Calculated properties

With r2SCAN+rVV10, we obtain for Rb2MgPo2 [Ibam] a mean Bader atomic volume of rubidium of 32.5 Å³, a mean Bader atomic volume of magnesium of 7.9 Å³ and a mean Bader atomic volume of polonium of 69.6 Å³.

With r2SCAN+U, we obtain for NaCu5O2(SeO3)2Cl3 [Pnma] a ΔH_f of -0.98 eV atom⁻¹.

With r2SCAN+rVV10, we obtain for Br2CeCs2S2 [I4/mmm] an in-plane (ab) hole effective mass of 0.48 m_e.

With r²SCAN, we obtain for Li2SbBS4 [Pmn21] an average electron effective mass of 0.47 m_e.